Simulation summary

Nb₁₂NiSi₅ (No. 97) by DFT (r2SCAN) -> net spin moment 0.00 μB per atom
ZnTa₂O₆ (No. 146) by DFT (r2SCAN) -> heat of formation -2.75 eV per atom
BaZnS2 (C2/c) by the study of doping limits (r2SCAN+rVV10, against HSE06's band edges) -> E_C − E_F at the n-type doping limit 0.89 eV
Cu2ZnSiTeSe3 (Cm), (010) surface by DFT (r2SCAN) (remark: on (010), next to Cu) -> r²SCAN barrier height ΔE‡ for dissociating adsorbed CH₄ 1.33 eV, r2SCAN activation energy for CH₄ dissociation from the gas phase 1.22 eV, CH₄ dissociation TS energy (r2SCAN) 1.22 eV
Mg4Zn2As2Te3 (P63/mmc), (10-12) surface by r2SCAN+rVV10 -> surface energy σ 0.73 J/m^2
NiAs-type MnTe, (101̄0) slab by DFT (r2SCAN) -> surface energy σ 0.44 J/m^2
Eu2Te4O11 (C2/c), U: 5, valence: 3 by r2SCAN+U, with Eu³⁺ and U = 5 eV -> uppermost filled 4f level position calculated with r2SCAN + Hubbard U -4.0 eV, position of the lowest unoccupied 4f level (r2SCAN+U) 1.7 eV
Er₅Pd₂Au (No. 130) by DFT (r2SCAN) -> ρ 10.84 g cm⁻³, formation energy ΔE_cp relative to the most competing phases 29 meV atom⁻¹, N(E_F) 0.77 per eV per atom
KSrBi(BO₃)₂ (No. 11) by r2SCAN+rVV10 -> splitting between the lowest and next conduction bands at the conduction band minimum 0.08 eV, minimum energy spacing between the highest and second-highest valence bands near the band edge 0.13 eV, minimum eigenvalue of the hole effective-mass tensor 1.18 m₀, effective hole mass m_h* along the direction of largest mass 5.82 m₀, abs(E_v↑ − E_v↓) 0.00 eV, energy separation between the highest and second-highest valence bands at the VBM k-point 0.66 eV
NiPt₂P₆ (No. 61) by DFT (r2SCAN) -> net spin moment 0.00 μB per atom
K3Ba5Pt4Zn3C12P (P3m1) by r2SCAN+rVV10 -> net spin moment 0.00 μB per atom
Ba₄Pt₄CdZn₂In (No. 16) by DFT-PBEsol -> modulus of elasticity in shear 13 GPa, modulus of elasticity 37 GPa
C15 GdAl₂, (110) slab by DFT (r2SCAN) -> surface energy σ 1.39 J/m^2
Sr₄SnSe₂S₃ (No. 166) by DFT (r2SCAN) -> ρ 4.24 g cm⁻³, formation energy ΔE_cp relative to the most competing phases 31 meV atom⁻¹, cohesive energy E_c 4.45 eV per atom
Ni₂In₂Ge (No. 164), (101̄0) slab, no spin by DFT (r2SCAN) -> workfunction 4.47 eV
SrBi₂O₄ (No. 11) by r2SCAN+rVV10 -> ρ 7.55 g cm⁻³, cohesive energy E_c 4.46 eV per atom; vs measured: SrBi2O4 (C2/m): density 7.392 g/cm³ (from XRD lattice parameters)
Rb₂Os₂O₉ (No. 12) by DFT (r2SCAN) -> net spin moment 0.00 μB per atom
BaCa₄Cu₂N₄ (No. 130), (310) slab by DFT (r2SCAN) -> surface energy σ 0.85 J/m^2
Ag₂ZrCl₆ (No. 136) by r2SCAN+rVV10 -> net spin moment 0.00 μB per atom
AcIrSe₃ (No. 62) by the study of doping limits (r2SCAN+rVV10, against HSE06's band edges) -> p-type doping limit relative to the valence band maximum -1.06 eV, E_C − E_F at the n-type doping limit 0.37 eV
Zr4W3Re5 (R-3m) by DFT (r2SCAN) -> heat of formation -0.30 eV per atom
DyCu₄Al₈ (No. 139), face: (0 0 1) by a learned potential, on slabs that it relaxed and DFT didn't -> area-weighted surface energy of the Wulff shape (MLIP-relaxed slabs, no DFT relaxation) 1.38 J/m^2, relative area of the predominant {hkl} family on the equilibrium crystal shape (ECS), from MLIP-optimized slabs without DFT reoptimization 30 %, flatness of the equilibrium crystal shape from slabs relaxed with a machine-learning potential rather than DFT 1, elongation of the Wulff construction from slabs optimized with a machine learning interatomic potential but not with DFT 1.03, Wulff shape sphericity (MLIP-relaxed slabs, no DFT relaxation) 0.96, area fraction of {001} facets in the Wulff shape (MLIP-relaxed slabs, no DFT relaxation) 2 %
Mg₂GaPN₄ (No. 31) by hybrid DFT (HSE06) -> calculated smallest valence-to-conduction band separation at the same k-point 4.05 eV
Sr₆Ru₅O₁₈ (No. 14) by DFT (r2SCAN) (remark: the magnetic order is undecided) -> net spin moment 0.00 μB per atom
Zr₅PdGe₂ (No. 63), (001) slab by DFT (r2SCAN) -> surface energy σ 1.67 J/m^2
B1 LaTe, (100) slab by DFT (r2SCAN) -> workfunction 2.80 eV
Sr₂NF (No. 166) by hybrid DFT (HSE06) -> heat of formation -1.88 eV per atom
La₅Tl₂ (No. 62) by DFT (r2SCAN) -> largest atomic magnetic moment 0.10 μ_B, volume magnetization μ_0M 0.02 T, unsigned degree of spin polarisation at E_F 4 %, energetic preference for ferromagnetism over the lowest-lying alternative ordering 6 meV per magnetic atom
Bi₂O₃ (No. 146) by DFT (r2SCAN) -> heat of formation -1.25 eV per atom; vs measured: Bi2O3 (P21/c): formation enthalpy -573.9 kJ/mol, or -1.19 eV/atom
BaRu(SO₄)₂ (No. 12) by HSEsol -> heat of formation -1.78 eV per atom
W₂AlB₄ (No. 71) by DFT (r2SCAN) -> heat of formation -0.18 eV per atom
AuMo₂N₃ (No. 187), (0001) slab by DFT (r2SCAN) -> surface energy σ 1.77 J/m^2